Task: estimate the r2SCAN shifted to the HSE06 gap result for Na6PtAs2 in R-3m, No. 166.
Answer: n(E ⊥ c) at 589 nm 2.91 and real part of the refractive index for E ∥ c at 589 nm 3.61

Task: estimate the r2SCAN+rVV10 shifted to the HSE06 gap result for BPSe4 in I222, No. 23.
Answer: refractive index at 589 nm for light polarized along a 2.99, refractive index for 589 nm light polarised parallel to the b-axis 2.42 and real part of the refractive index for E ∥ c at 589 nm 2.44

Task: estimate the r2SCAN+rVV10 shifted to the HSE06 gap result for InPuBr4 in C2/c, No. 15.
Answer: n(589 nm) at 55° from c 2.01, refractive index for 589 nm light polarised parallel to the b-axis 2.04 and principal refractive index at 589 nm (18° from a) 2.07

Q: What does r2SCAN+U shifted to the HSE06 gap give for Mg2MnAsO6 in P1, No. 1?
A: The index of refraction at 589 nm along a principal axis tilted 59° from b is 1.92, the n(589 nm) at 8° from c is 2.12 and the principal refractive index at 589 nm (22° from a) is 2.13.

Task: estimate the r2SCAN shifted to the HSE06 gap result for GdYO3 in Pnma, No. 62.
Answer: refractive index at 589 nm for light polarized along a 2.01, refractive index for 589 nm light polarised parallel to the b-axis 1.96 and real part of the refractive index for E ∥ c at 589 nm 2.02

Q: What does r2SCAN+rVV10 shifted to the HSE06 gap give for C16H15FN2O4 in P-1?
A: The principal refractive index at 589 nm (37° from a) is 1.63, the index of refraction at 589 nm along a principal axis tilted 32° from b is 1.68 and the n(589 nm) at 35° from c is 1.84.

Task: estimate the r2SCAN shifted to the HSE06 gap result for Cu3TaSe3S in R3m.
Answer: n(E ⊥ c) at 589 nm 2.80 and real part of the refractive index for E ∥ c at 589 nm 2.76

Q: What does r2SCAN shifted to the HSE06 gap give for RhV3O9 in C2/c?
A: The principal refractive index at 589 nm (14° from a) is 2.50, the refractive index for 589 nm light polarised parallel to the b-axis is 2.52 and the n(589 nm) at 50° from c is 2.57.

Q: What does r2SCAN shifted to the HSE06 gap give for YF3 in P-3c1?
A: The n(E ⊥ c) at 589 nm is 1.60 and the real part of the refractive index for E ∥ c at 589 nm is 1.59.
Measurements on YF3 (Pnma) find a refractive index of 1.46 (at 2500 nm).

Task: estimate the r2SCAN shifted to the HSE06 gap result for MoO3 in Pc.
Answer: refractive index n at 589 nm for polarisation normal to (100) 2.22, real part of the refractive index for E ∥ c at 589 nm 2.56 and refractive index for 589 nm light polarised parallel to the b-axis 2.57
In the lab, MoO3 (Pnma) shows a refractive index of 2.3.

Q: What does r2SCAN shifted to the HSE06 gap give for RbInHfF6 in P-31c, No. 163?
A: The n(E ⊥ c) at 589 nm is 1.64 and the real part of the refractive index for E ∥ c at 589 nm is 1.88.

Q: What does r2SCAN shifted to the HSE06 gap give for Nb5O12F in Pmma, No. 51?
A: The refractive index at 589 nm for light polarized along a is 2.32, the refractive index for 589 nm light polarised parallel to the b-axis is 2.74 and the real part of the refractive index for E ∥ c at 589 nm is 2.24.